Calculated properties

BaAgGe2 [Cmcm, No. 63] by r²SCAN → principal component of the electric field gradient at the barium site -1.83 ×10²¹ V/m², EFG asymmetry parameter η at the Ba site 0.08, magnitude of C_Q(Ba) 10.4 MHz, maximum barium nuclear quadrupole resonance (NQR) frequency 5.22 MHz, principal component of the electric field gradient at the silver site 3.23 ×10²¹ V/m², EFG asymmetry parameter η at the Ag site 0.74
NaPdNp2S4 [Cmcm, No. 63] by r²SCAN → volume magnetization μ_0M 0.45 T, spin polarization at the Fermi level 81 %